Simulation summary

According to r2SCAN, face-centered cubic gold (-1.5% uniaxial strain along [001]) has a resistivity times mean free path, ρλ (in the basal plane) of 8.475 10⁻¹⁶ Ω m² and a resistivity times mean free path, ρλ (along c) of 8.585 10⁻¹⁶ Ω m². At the r2SCAN level, LaY2Cd (P4/mmm) (on the lattice of LaY2In) shows a resistivity times mean free path, ρλ (in the basal plane) of 13.30 10⁻¹⁶ Ω m² and a resistivity times mean free path, ρλ (along c) of 19.94 10⁻¹⁶ Ω m². According to PBEsol, Sc3AsS2 (P-3m1, #164) has a resistivity times mean free path, ρλ (in the basal plane) of 11.89 10⁻¹⁶ Ω m², a resistivity times mean free path, ρλ (along c) of 16.91 10⁻¹⁶ Ω m², a Poisson's ratio (Hill average) of 0.255, a longitudinal speed of sound in a polycrystal of 6.576 km/s, a transverse speed of sound in a polycrystal of 3.772 km/s and an elastic Debye temperature of 476.5 K. According to PBEsol, Ag2LaInSi (I4mm, #107) has a resistivity times mean free path, ρλ (in the basal plane) of 19.05 10⁻¹⁶ Ω m², a resistivity times mean free path, ρλ (along c) of 12.01 10⁻¹⁶ Ω m², a Poisson's ratio (Hill average) of 0.309, a longitudinal speed of sound in a polycrystal of 4.231 km/s, a transverse speed of sound in a polycrystal of 2.222 km/s and an elastic Debye temperature of 266.6 K. At the PBEsol level, BaCaCuAl (R3m, #160) (on the lattice of BaCaCuGa) shows a resistivity times mean free path, ρλ (in the basal plane) of 21.06 10⁻¹⁶ Ω m² and a resistivity times mean free path, ρλ (along c) of 26.89 10⁻¹⁶ Ω m². At the r2SCAN level, ZrGaSi (P-6m2) shows a resistivity times mean free path, ρλ (in the basal plane) of 8.678 10⁻¹⁶ Ω m² and a resistivity times mean free path, ρλ (along c) of 7.255 10⁻¹⁶ Ω m². According to r2SCAN, TiGaAl2 (I4/mmm, #139) has a resistivity times mean free path, ρλ (in the basal plane) of 13.47 10⁻¹⁶ Ω m² and a resistivity times mean free path, ρλ (along c) of 15.43 10⁻¹⁶ Ω m². At the PBEsol level, YNiRh (P-6m2, #187) (on the lattice of YNiCu) shows a resistivity times mean free path, ρλ (in the basal plane) of 134.7 10⁻¹⁶ Ω m² and a resistivity times mean free path, ρλ (along c) of 37.76 10⁻¹⁶ Ω m². According to r2SCAN, LaYCdZn (P4mm) has a resistivity times mean free path, ρλ (in the basal plane) of 16.94 10⁻¹⁶ Ω m² and a resistivity times mean free path, ρλ (along c) of 20.41 10⁻¹⁶ Ω m². At the r2SCAN level, ZrTiBSe (R3m) shows a resistivity times mean free path, ρλ (in the basal plane) of 12.67 10⁻¹⁶ Ω m² and a resistivity times mean free path, ρλ (along c) of 43.98 10⁻¹⁶ Ω m². At the r2SCAN level, CaAu2Al (R-3m, #166) shows a resistivity times mean free path, ρλ (in the basal plane) of 8.286 10⁻¹⁶ Ω m² and a resistivity times mean free path, ρλ (along c) of 26.57 10⁻¹⁶ Ω m². At the PBEsol level, LaYAgAl (P4mm, #99) (on the lattice of LaYAgZn) shows a resistivity times mean free path, ρλ (in the basal plane) of 16.30 10⁻¹⁶ Ω m² and a resistivity times mean free path, ρλ (along c) of 21.46 10⁻¹⁶ Ω m².